Computed values

process e⁻ + Ti(NH₂)₃ → Ti(NH₂)₂⁻ + NH₂ (DEA, gas phase)
functional: CCSD(T)//ωB97X-D3(BJ)
remark: not checked against measurements; spin-contaminated
thermochemical threshold at 0 K: 3.72 eV

low-density non-crystalline InGaZnO₄ (mass density 5.53 g/cm³), Zn atom (bonded to 4 O; to 5 O without the defect; 3.98 Å from the defect) at an O vacancy holding one H (charge +1; as H on metal; the missing O was bonded to 1 Ga and 2 Zn; nearest metals Ga at 1.7 Å, Zn at 1.8 Å, Zn at 2.4 Å, Zn at 3.3 Å and Zn at 3.4 Å)
functional: r2SCAN
remark: not checked against measurements; a learned potential made the glass; without the cell's charged background, about 0.2 eV higher per unit of positive charge; with the core hole its sign may differ
initial-state Zn 1s binding energy relative to the average for zinc in the defect-free film: 0.27 eV
initial-state Zn 1s core-level shift (CLS) from the same atom's binding energy in the pristine structure: 0.16 eV

gaseous B(OiPr)2⁻, singlet, anion of: diisopropoxoboron
functional: ωB97X-D3(BJ)
E_ZPE: 5.427 eV

bulk solid Mn(CO)₄(NO), molecular solid, C2/c, 2 f.u. per primitive cell
functional: rev-vdW-DF2
remark: this method missed its lab check on differences between like compounds; the crystal's bond lengths may be wrong, to judge by measurements; this functional's sublimation energies depend on the pseudopotentials
static-lattice sublimation energy: 55.8 kJ/mol
enthalpy change on sublimation at 298 K: 51.0 kJ/mol
rigid-molecule static sublimation energy (in-crystal molecular geometry): 56.1 kJ/mol
energy of the gas-phase optimised molecule relative to the isolated molecule in its crystal conformation: -0.3 kJ/mol